Al3Sc (Pm-3m), L12 structure, in tension along [210], other stresses relaxed
functional: DFT-r2SCAN
true tensile stress (at 1% tensile strain): 1.90 GPa
true tensile stress (at 2.5% tensile strain): 4.44 GPa
true tensile stress (at 5% tensile strain): 7.70 GPa
true tensile stress (at 7.5% tensile strain): 9.28 GPa
true tensile stress (at 10% tensile strain): 10.5 GPa
true tensile stress (at 12.5% tensile strain): 11.5 GPa